First-principles data

the gas-phase reaction CrO2Et2 → CrO2HEt + C2H4; PBE0-D3(BJ)//ωB97M-V (remark: not checked against measurements); activation enthalpy at 298 K (one step): 147.4 kJ/mol
monoclinic HfO2(010) slab contacted on both sides by TiN(001), with a surplus of 7.5 O atoms nm⁻², Ti atom (bonded to 1 O at 1.93 Å and 5 N at 2.06 to 2.26 Å; in the electrode's outer plane) in a stack; r2SCAN meta-GGA (remark: one small model of the interface); Bader charge of Ti (ground state): 2.05 e
the reaction AlCpCl* → Al(Cp)* + Cl* on Al/Sc-terminated Al3Sc(111); harmonic transition-state theory on r²SCAN+rVV10//rev-vdW-DF2 (remark: the same calculation in rev-vdW-DF2 missed its lab check on barriers); log10 of the forward rate constant in s⁻¹ (200 °C): 11.1; log10 of the forward rate constant in s⁻¹ (300 °C): 11.4; log10 of the forward rate constant in s⁻¹ (400 °C): 11.6; log10 of the backward rate constant in s⁻¹ (300 °C, per site at unit coverages): 9.4
isolated neutral B–B atom pair, lowest electronic state found, head-on collision, by centre-of-mass energy; scalar-relativistic Hartree-Fock (remark: not checked against measurements); distance of closest approach (at 1000 eV): 0.1627 Å; distance of closest approach (at 3000 eV): 0.0778 Å
amorphous form of InGaZnO4, O atom (bonded to 2 In and 2 Zn; 3.25 Å from the defect) at an O vacancy (charge 0; the missing O was bonded to 1 In and 3 Zn; nearest metals Zn at 1.6 Å, In at 1.7 Å, Zn at 1.8 Å, Zn at 2.8 Å and Zn at 3.3 Å); LAK on r²SCAN geometries (remark: such values missed their lab check; a learned potential made the glass; includes a lasting rearrangement of the glass); quadrupole coupling C_Q of ¹⁷O: -2.57 MHz
amorphous HfO2 with 6.7 OH/nm², reaction OH* + BuPO3H2 → O2P(OH)Bu* + H2O (BuPO3H2 = butylphosphonic acid), 1.19 nm² cell, gas at 10 Pa; transition-state theory on rev-vdW-DF2//r²SCAN+rVV10 (remark: this method missed its lab check on sticking probabilities; a higher saddle may lie on the way; a lower path may exist; one patch of a glass that a learned potential made; with estimated vibrations); log10 of the net rate per site in s⁻¹, ignoring competing reactions (150 °C): 4.3; log10 of the net rate per site in s⁻¹, ignoring competing reactions (250 °C): 4.3; log10 of the net rate per site in s⁻¹, ignoring competing reactions (350 °C): 4.3; log10 of the net rate per site in s⁻¹, ignoring competing reactions (450 °C): 4.2
Mo(110) (clean surface), inhibitor layer of acetic acid (bound by AcOH → C2H3O* + O* + ½ H2), 1.54 nm² cell; optB88-vdW//r²SCAN+rVV10 (remark: r2SCAN+rVV10 missed its lab check on layers' densities and losses; the first product reacted further); reaction energy per added molecule (from 0 to 0.7 per nm²): -3.73 eV; reaction energy per added molecule (from 0.7 to 1.3 per nm²): -3.70 eV; reaction energy per added molecule (from 1.3 to 2 per nm²): -3.63 eV; reaction energy per added molecule (from 2 to 2.6 per nm²): -3.14 eV; reaction energy per added molecule (from 2.6 to 3.3 per nm²): -2.78 eV; reaction energy per added molecule (from 3.3 to 3.9 per nm²): -2.53 eV
AlHBr⁻ + H dissociation channel of electron attachment to an isolated AlH2Br molecule; B2GP-PLYP-D3(BJ)//ωB97X-D3(BJ) (remark: not checked against measurements); thermochemical threshold energy at 0 K: 1.84 eV
aqueous complexation reaction [In(H2O)6]³⁺ + S2O3²⁻ = [In(S2O3)(H2O)5]⁺ + H2O, ligand, in any protonation state: thiosulfate; DLPNO-CCSD(T)/CBS//B3LYP-D4 plus ωB97M-V/SMD solvation with no outer waters (remark: the same calculation in ωB97M-V/SMD missed its lab check; the method's mean absolute error on like measurements is 9.5 log units); log10 of the binding constant at 25 °C: 19.8
initially clean bixbyite In2O3(111) after adsorption of 5.1 HCl/nm², removal of one surface atom as H2O(g), 1.78 nm² cell; r²SCAN+rVV10 (remark: not checked against measurements; a rebuilt layer, which a real surface needn't reach; an upper bound); removal energy (at the easiest site found, with any ligands taken from the surface): 0.97 eV
IrF6 adsorbed on Ir(111) with a precoverage of 5.8 CH3 nm⁻², 1.03 nm² cell; rev-vdW-DF2; shortest bond from adsorbate F to surface Ir: 2.15 Å; longest Ir-F bond length within the adsorbate: 2.00 Å
C2H4NO2⁻(aq), singlet; ligand, in any protonation state: glycinate; B3LYP-D4/C-PCM with no outer waters; highest harmonic wavenumber: 3570 cm-1
model native CuO_x surface (Cu2O(100), 5.6 bridge-bonded OH per nm²) relative to an amorphous HfO2 surface (6.7 OH per nm²), initial uptake of tetrakis(dimethylamido)hafnium after the inhibitor butylphosphonic acid (100 Pa; a layer with a one-molecule gap in each cell wherever it stays), precursor at 10 Pa; transition-state theory on r²SCAN+rVV10 (no better than guessing on published processes) (remark: this method missed its lab check on sticking probabilities; first steps on ideal surfaces, not a film's selectivity; one patch of a glass that a learned potential made; this approach missed its lab check on selectivity; uptake on HfO2 may be too high; uptake on oxidised Cu is rough); log10 of the uptake rate on oxidised Cu over that on HfO2 (150 °C): -31.1; log10 of the uptake rate on oxidised Cu over that on HfO2 (250 °C): -26.1
amorphous In-Ga oxide (In:Ga = 1:1), O atom (bonded to 2 In and 2 Ga at 1.86 to 2.31 Å), defect-free, quenched sample 2; LAK on r²SCAN geometries (remark: such values missed their lab check; a learned potential made the glass); quadrupole coupling C_Q of ¹⁷O: 2.54 MHz
one Ar atom on free-standing pristine monolayer h-BN; RPBE-D3(0) on r²SCAN+rVV10 geometries (remark: r2SCAN+rVV10 missed its lab check on the few such cases measured); adsorption energy (in its physisorption well, negative if bound): -0.081 eV
gas-phase ion-pair formation e⁻ + (SiMeCl2)2 → SiMeCl2⁺ + SiMeCl2⁻ + e⁻, parent molecule: 1,1,2,2-tetrachloro-1,2-dimethyldisilane; CCSD(T)//ωB97X-D3(BJ) (remark: not checked against measurements); thermochemical threshold energy at 0 K: 8.47 eV
amorphous Al2O3 with 7.2 OH/nm², reaction aniline → NHPh* + H* (by N-H scission), 1.11 nm² cell, gas at 10 Pa; transition-state theory on HSE06-D3(BJ)//r²SCAN+rVV10 (remark: r2SCAN+rVV10 missed its lab check on sticking probabilities; one patch of a glass that a learned potential made; other bonds change too; the slab has a lower form; with estimated vibrations); log10 of the rate constant of the reaction from the adsorbed state in s⁻¹ (250 °C): 1.1
indium zinc oxide (amorphous, 2 In per 1 Zn), In atom (bonded to 6 O; 3.42 Å from the defect) at an O vacancy holding one H (charge -1; as H on metal; the missing O was bonded to 3 In and 1 Zn; nearest metals In at 1.8 Å, In at 2.0 Å, Zn at 2.1 Å, In at 3.2 Å and In at 3.4 Å); r2SCAN meta-GGA (remark: not checked against measurements; a learned potential made the glass; it may ionize in a larger cell; metals trap two of the electrons, and in HSE06 such forms are almost never as stable as charge +1; includes a lasting rearrangement of the glass; without the cell's charged background, about 0.2 eV higher per unit of positive charge; with the core hole its sign may differ); initial-state In 1s binding-energy shift (relative to its element's mean in the defect-free film): -0.01 eV; initial-state In 1s binding-energy shift (relative to the same atom without the defect): -0.05 eV
short-circuited RuAl(110)/wurtzite GaN(0001)/RuAl(110) capacitor, 8 cation planes thick, CsCl-type RuAl strained to fit the film, abrupt single-domain model; spin-polarized r²SCAN+rVV10 on geometries relaxed without spin (remark: the same calculation in HSE06 missed its lab check; the electrode is strained by up to 7.6%; in GaN, electron barriers came out too high and hole barriers too low); electron barrier (interface that the polarization points away from): 0.88 eV; electron barrier (interface that the polarization points toward): 1.31 eV; hole barrier (interface that the polarization points away from): 1.44 eV; hole barrier (interface that the polarization points toward): 1.01 eV
the gas-phase reaction Se(NH2)2 → Se(NH2) + NH2; ωB97M-V//PBE0-D3(BJ) (remark: not checked against measurements); bond dissociation enthalpy at 298 K: 231.2 kJ/mol; Gibbs energy of reaction at 298 K and 1 bar: 181 kJ/mol; Gibbs energy of reaction at 500 K and 1 bar: 147 kJ/mol; Gibbs energy of reaction at 700 K and 1 bar: 113 kJ/mol
D0c Pt3Al, r2SCAN structure; PBEsol + Boltzmann transport with a constant relaxation time (remark: the same calculation in r2SCAN missed its lab check on Hall coefficients for a constant mean free path; the lattice has imaginary phonons at 295 K in one or more functionals; the mean Hall coefficient's sign depends on the scattering that is assumed); ordinary weak-field Hall coefficient at 295 K (negative if electron-like) (field along a): 0.270 ×10⁻¹⁰ m³/C; ordinary weak-field Hall coefficient at 295 K (negative if electron-like) (field along c): 2.25 ×10⁻¹⁰ m³/C; ordinary weak-field Hall coefficient at 295 K (negative if electron-like) (averaged over directions): 0.932 ×10⁻¹⁰ m³/C
Ti (space group P63/mmc), I2 stacking fault on (0001), under 3% tensile strain along the plane's normal, counting the work against that constant stress; RPBE on r²SCAN geometries (remark: not checked against measurements); fault energy: 255 mJ/m²
c-Si, Ar_i defect, neutral, 1e20 defects/cm³; HSE06 (partly with r²SCAN force constants) + T-matrix and Boltzmann transport (remark: the same calculation in r2SCAN missed its lab check); mean phonon-defect scattering rate from the force-constant change alone (1 THz): 0.053 ns⁻¹; mean phonon-defect scattering rate from the force-constant change alone (1.5 THz): 0.27 ns⁻¹; mean phonon-defect scattering rate from the force-constant change alone (2 THz): 0.88 ns⁻¹; mean phonon-defect scattering rate from the force-constant change alone (3 THz): 7.1 ns⁻¹; mean phonon-defect scattering rate from the force-constant change alone (4 THz): 66 ns⁻¹; mean phonon-defect scattering rate from the force-constant change alone (6 THz): 140 ns⁻¹
the gas-phase dissociative ionization e⁻ + Ge(CH2tBu)Cl3 → Ge(CH2tBu)Cl2 + Cl⁺ + 2 e⁻; B2GP-PLYP-D3(BJ)//ωB97X-D3(BJ) (remark: not checked against measurements); thermochemical threshold energy at 0 K: 16.83 eV